Computed values

NbSi2 thermal ALD with alternating Nb(CH3O)5 and SiH2I2 pulses, Nb(CH3O)5 first, on Si-terminated NbSi2(10-12), doses: 10 Pa for 2 s then 100 Pa for 10 s, with 5 s purges | a mean-field microkinetic model on rev-vdW-DF2 (worse than guessing on published processes) (remark: this model missed its lab check; growth from the precursor alone may be false; the model has no sink for the precursor's carbon, so any that stays limits growth; some by-products' volatility is assumed; saturation is unsure, as dense layers rebuild the surface; no growth of NbSi2, with solid SiO2 favoured; that may be false, as this functional puts deposition too far uphill; a gap in growth may be false, as a full layer can jam in the model) | net Nb deposition per ALD cycle at 400 °C: 0.00 atoms/nm² | net Si deposition per ALD cycle at 400 °C: 0.00 atoms/nm²
bare (-111) surface of monoclinic HfO2, C atom (in C4H12NSi; bonded to N and 3 C) of reacted SiH2(NHtBu)2 (split into C4H12NSi (on Hf and O) and C4H10N (on Hf)), coverage 0.76 per nm² | PBEsol ΔSCF on r2SCAN+rVV10 geometries (remark: not checked against measurements; other products may be lower) | core-level C 1s binding-energy shift (relative to C bonded to N and 3 C in gaseous SiH2(NHtBu)2): 0.48 eV
2H-phase WS2 (P63/mmc) with 1% As-for-S substitution (dopant concentration 3.7×10²⁰ cm⁻³), bulk layered crystal, periodic array of neutral dopants, at the undoped r2SCAN+rVV10 lattice, no spin-orbit coupling | TASK on r2SCAN+rVV10 geometries (remark: not checked against measurements) | Fermi level depth below the valence band maximum (undoped host, rigid-band approximation, same hole concentration): 0.280 eV | D(E_F) for rigid bands of the pure host at matched hole density: 2e+21 per eV per cm³
C-type O3Y2, Sc-on-Y substitution, on the 8a site with 6 O neighbours at a mean 2.28 Å, with the pure elements as reservoirs | r2SCAN with HSE06 band edges (remark: not checked against measurements) | formation energy with the Fermi level at midgap: 0.32 eV | most stable charge state with the Fermi level at midgap: 0.00 e
substitutional F on the O site in amorphous In-Ga-O (In:Ga = 1:2), charge -1, as a fluoride ion, with two electrons trapped near it, with F bonded to Ga at 1.93 Å, Ga at 1.99 Å | r²SCAN (remark: a learned potential made the glass; in a larger cell the conduction band may take its electrons) | wavenumber of the highest harmonic normal mode of the defect in a frozen host: 427 cm^-1 | net charge on that F (Bader partitioning): -0.80 e
H-decorated O vacancy near the interface of amorphous SiO2 on amorphous InGaZnO4, 0.3 Å into the amorphous SiO2 from interface 1 | HSE06 (remark: one site in one model; not checked against measurements) | E_bind of H (isolated-atom reference, positive = stable against loss of the atom), same charge +1 with and without the atom: 3.82 eV
D513 Ni2Al3(11-20) under a thin melt-quenched Al2O3 layer, layer of 52 atoms per nm², mean of 2 samples, 135 Å² surface cell | r²SCAN (remark: not checked against measurements; a learned potential made the layer) | fraction of reflected electrons with conserved in-plane wavevector: 0.46 | fraction of electrons undergoing interband reflection: 0.53
wurtzite GaN with Zn on 25% of the cation sites and W on 8.33% of the cation sites, stress-free, one quasi-random Ga32Zn12W4N48 cell | HSE06 (remark: not checked against measurements) | stiffened longitudinal acoustic velocity along c: 6.99 km/s
gas-phase dissociative electron attachment e⁻ + BHEt2 → BHEt⁻ + C2H5 | ωB97M-V//ωB97X-D3(BJ) (remark: not checked against measurements; a ground state's spin is unsure) | thermochemical threshold E_th(0 K): 4.15 eV
LuNiP in P63/mmc, r2SCAN structure | HSE06 + Boltzmann transport with a constant mean free path (remark: not checked against measurements) | [ρ(B) − ρ(0)]/ρ(0) (orbital, B ⊥ J, mean of three axes, Bλ = 100 T nm): 0.61 % | [ρ(B) − ρ(0)]/ρ(0) (orbital, B ⊥ J, mean of three axes, Bλ = 1000 T nm): 17 % | relative resistivity change from orbital motion in a longitudinal magnetic field, averaged over three axes at Bℓ = 100 T nm: 0.11 % | relative resistivity change from orbital motion in a longitudinal magnetic field, averaged over three axes at Bℓ = 1000 T nm: 3.9 %
non-crystalline In-Ga oxide of metal composition In:Ga = 3:1, O atom (bonded to 4 In; 2.92 Å from the defect) at an O vacancy holding two H (charge 0; as two H on metals; the missing O was bonded to 1 In and 2 Ga; nearest metals Ga at 1.8 Å, In at 2.2 Å, Ga at 2.5 Å, Ga at 2.9 Å and Ga at 3.5 Å) | r²SCAN (remark: not checked against measurements; a learned potential made the glass; with the core hole its sign may differ) | O 1s binding energy shift without final-state effects, relative to the O average in the defect-free film: 0.01 eV | initial-state O 1s core-level binding energy shift relative to the same atom in the defect-free structure: 0.22 eV
native copper oxide, modeled as Cu2O(100) with 5.6 bridging OH groups per nm², versus SiOCH, modeled as methylated amorphous SiO2 with 2.8 Si-CH3 and 1.4 OH groups per nm², initial uptake of tricarbonyl(trimethylenemethane)ruthenium after the inhibitor bis(dimethylamino)dimethylsilane (100 Pa; a full layer wherever it stays), precursor at 10 Pa | transition-state theory on HSE06-D3(BJ)//r2SCAN+rVV10 (no better than guessing on published processes) (remark: r2SCAN+rVV10 missed its lab check on sticking probabilities; first steps on ideal surfaces, not a film's selectivity; one patch of a glass that a learned potential made; the limits are for a further step that takes 1 s or no time; the slab may have a lower form; this approach missed its lab check on selectivity; uptake on SiOCH may be too high; uptake on oxidised Cu is rough) | lower limit of log10(uptake rate on oxidized Cu / uptake rate on SiOCH) at 150 °C: 6.3 | lower limit of log10(uptake rate on oxidized Cu / uptake rate on SiOCH) at 250 °C: 3.8 | lower limit of log10(uptake rate on oxidized Cu / uptake rate on SiOCH) at 350 °C: 2.5 | upper bound on log10(r_ox-Cu/r_SiOCH) at 150 °C: 13.3 | upper bound on log10(r_ox-Cu/r_SiOCH) at 250 °C: 10.7 | upper bound on log10(r_ox-Cu/r_SiOCH) at 350 °C: 8.9